DFT results

[r²SCAN+rVV10 and r²SCAN] monocarbonate AFm (Ca4Al2(CO3)(OH)12·5H2O) (remark: signs depend on the cell's orientation): e11 = 0.07 C/m2, e12 = -0.06 C/m2, e13 = -0.05 C/m2, e14 = 0.00 C/m2, e15 = -0.05 C/m2, e16 = -0.01 C/m2
[r²SCAN] Cu2Al2TeS3 in C2, no. 5 (remark: signs depend on the cell's orientation): e34 = -0.10 C/m2, e36 = -0.04 C/m2
[r²SCAN and HSE06] CuZrTiO5 in P2_12_12_1, no. 19 (remark: signs depend on the cell's orientation): e14 = 0.22 C/m2, e25 = -0.09 C/m2, e36 = 0.00 C/m2
[r²SCAN] Zn2OS in I-42d, no. 122 (remark: signs depend on the cell's orientation): e14 = -0.43 C/m2, e36 = -0.41 C/m2